Computed values

Formula  Space group  System  Theory  Substitution energy [eV]
YGa$_2$Sb  P4/mmm  germanium dopant on an antimony site (GeSb), 1/8 substitution  PET-MAD-S 1.6 (machine-learned potential)  0.18